DFT results

FeTeSe (space group Pmn21) / r2SCAN / Fe 3d PDOS per atom integrated over occupied states 6.5 / Fe 3d-band center vs. E$_F$ (occupied states) -3.14 eV / Te 5s PDOS per atom integrated over occupied states 1.9 / Te 5s-band center vs. E$_F$ (occupied states) -11.73 eV / Te 5p PDOS per atom integrated over occupied states 4.3 / Te 5p-band center vs. E$_F$ (occupied states) -3.55 eV
Pb4AlSb3O13 (space group R3m) / r2SCAN shifted to the HSE06 gap / refractive index extrapolated to infinite wavelength 2.20 / electronic contribution to the dielectric constant 4.84 / n(589 nm) 2.29 / optical birefringence (λ → ∞) 0.025 / birefringence Δn at 589 nm 0.022 / direct-transition absorption onset at α = 1 × 10⁴ cm⁻¹ 3.07 eV
C$_{13}$H$_{14}$BrNO$_4$ (space group C2) / r2SCAN+rVV10 / average partial charge on carbon by Bader partitioning 0.15 e / average partial charge on hydrogen by Bader partitioning 0.08 e / average partial charge on oxygen by Bader partitioning -0.85 e / average partial charge on nitrogen by Bader partitioning 0.44 e / average partial charge on bromine by Bader partitioning -0.09 e
IrCaNa$_2$Cl$_8$ (space group P2/m) / r2SCAN+rVV10 / Ir 5d PDOS per atom integrated over occupied states 7.1 / mean energy of the filled iridium 5d states measured from the valence band edge -3.16 eV / Cl 3p PDOS per atom integrated over occupied states 5.5 / mean energy of the filled chlorine 3p states measured from the valence band edge -2.20 eV
ordered Hf$_{0.5}$Ti$_{2.5}$Mn$_2$ (space group P4/mmm) / r2SCAN / plasma energy 3.88 eV / √⟨v_F²⟩ 2.89 ×10⁵ m/s / ρλ 10.0 ×10⁻¹⁶ Ω m² / lowest plasma frequency ω$_p$ 2.13 eV / Drude plasma energy (maximum over directions) 4.50 eV / ρλ product along the best axis 7.46 ×10⁻¹⁶ Ω m²
Au$_2$Sc$_2$Y (space group P4/mbm) / r2SCAN / net magnetic moment μ 0.1 μB/atom
ScMg2Pd2 (space group C2/m) / r2SCAN / cell volume per atom 18 Å³ per atom
TcI3Cl (space group C2/m) / r2SCAN+rVV10 / average Bader volume of Tc 15.3 Å3 / average Bader volume of I 39.1 Å3 / average Bader volume of Cl 29.5 Å3